{"compound": "tetragonal RuFeLaGe2", "space_group": "I-4m2", "method": "DFT (r2SCAN)", "EFG tensor eigenvalue V_zz for La [×10²¹ V/m²]": -7.73, "quadrupole asymmetry parameter for lanthanum": 0.05, "La quadrupolar coupling magnitude [MHz]": 38.5, "highest nuclear quadrupole resonance frequency of lanthanum [MHz]": 8.24, "EFG tensor eigenvalue V_zz for Fe [×10²¹ V/m²]": -1.86, "quadrupole asymmetry parameter for iron": 0.72}
{"compound": "cubic tungsten dinitride", "space_group": "Fd-3m", "method": "DFT (r2SCAN)", "EFG tensor eigenvalue V_zz for W [×10²¹ V/m²]": 0.00, "EFG tensor eigenvalue V_zz for N [×10²¹ V/m²]": -0.76, "quadrupole asymmetry parameter for nitrogen": 0.00, "N quadrupolar coupling magnitude [MHz]": 0.374, "highest nuclear quadrupole resonance frequency of nitrogen [MHz]": 0.280}
{"compound": "LaCrRuO6", "space_group": "P-1", "method": "r²SCAN+U", "EFG tensor eigenvalue V_zz for Cr [×10²¹ V/m²]": -6.88, "quadrupole asymmetry parameter for chromium": 0.11, "Cr quadrupolar coupling magnitude [MHz]": 24.9, "highest nuclear quadrupole resonance frequency of chromium [MHz]": 12.5, "EFG tensor eigenvalue V_zz for Ru [×10²¹ V/m²]": 6.36, "quadrupole asymmetry parameter for ruthenium": 0.28}
{"compound": "monoclinic Bi3Se2S2", "space_group": "C2/m", "method": "r²SCAN+rVV10", "EFG tensor eigenvalue V_zz for Se [×10²¹ V/m²]": -13.3, "quadrupole asymmetry parameter for selenium": 0.28, "EFG tensor eigenvalue V_zz for S [×10²¹ V/m²]": -3.73, "quadrupole asymmetry parameter for sulfur": 0.18, "S quadrupolar coupling magnitude [MHz]": 6.26, "highest nuclear quadrupole resonance frequency of sulfur [MHz]": 3.15}
{"compound": "rhombohedral GaCo4Fe2Si", "space_group": "R-3m", "method": "DFT (r2SCAN)", "EFG tensor eigenvalue V_zz for Si [×10²¹ V/m²]": -0.43, "quadrupole asymmetry parameter for silicon": 0.00}
{"compound": "triclinic CoMn5P6O24", "space_group": "P1", "method": "r²SCAN+U", "EFG tensor eigenvalue V_zz for Co [×10²¹ V/m²]": -17.5, "quadrupole asymmetry parameter for cobalt": 0.97, "Co quadrupolar coupling magnitude [MHz]": 177, "highest nuclear quadrupole resonance frequency of cobalt [MHz]": 34.1}
{"compound": "tetragonal Rh2Fe3", "space_group": "I4/mmm", "method": "DFT (r2SCAN)", "EFG tensor eigenvalue V_zz for Rh [×10²¹ V/m²]": 1.10, "quadrupole asymmetry parameter for rhodium": 0.00}
{"compound": "monoclinic Np2AcTl3Te6", "space_group": "C2/m", "method": "r²SCAN+rVV10", "EFG tensor eigenvalue V_zz for Ac [×10²¹ V/m²]": 5.28, "quadrupole asymmetry parameter for actinium": 0.22}
{"compound": "tetragonal AlRh2Ca", "space_group": "P4/mmm", "method": "DFT (r2SCAN)", "EFG tensor eigenvalue V_zz for Ca [×10²¹ V/m²]": -2.14, "quadrupole asymmetry parameter for calcium": 0.00, "Ca quadrupolar coupling magnitude [MHz]": 2.11, "highest nuclear quadrupole resonance frequency of calcium [MHz]": 0.452, "EFG tensor eigenvalue V_zz for Rh [×10²¹ V/m²]": 3.38, "quadrupole asymmetry parameter for rhodium": 0.00}
{"compound": "tetragonal ordered TiPdAgIn0.5Al0.5", "space_group": "P-4m2", "method": "DFT (r2SCAN)", "EFG tensor eigenvalue V_zz for In [×10²¹ V/m²]": 3.52, "quadrupole asymmetry parameter for indium": 0.02, "In quadrupolar coupling magnitude [MHz]": 65.7, "highest nuclear quadrupole resonance frequency of indium [MHz]": 10.9, "EFG tensor eigenvalue V_zz for Al [×10²¹ V/m²]": 0.73, "quadrupole asymmetry parameter for aluminum": 0.10}
{"compound": "Ni15Zn4Ga", "space_group": "P4/mmm", "method": "DFT (r2SCAN)", "EFG tensor eigenvalue V_zz for Ga [×10²¹ V/m²]": -0.34, "quadrupole asymmetry parameter for gallium": 0.00, "Ga quadrupolar coupling magnitude [MHz]": 1.40, "highest nuclear quadrupole resonance frequency of gallium [MHz]": 0.701}
{"compound": "TlCaFeCl5", "space_group": "C2/c", "method": "r²SCAN+U+rVV10", "EFG tensor eigenvalue V_zz for Tl [×10²¹ V/m²]": 12.9, "quadrupole asymmetry parameter for thallium": 0.24, "EFG tensor eigenvalue V_zz for Ca [×10²¹ V/m²]": -2.67, "quadrupole asymmetry parameter for calcium": 0.18, "Ca quadrupolar coupling magnitude [MHz]": 2.63, "highest nuclear quadrupole resonance frequency of calcium [MHz]": 0.563}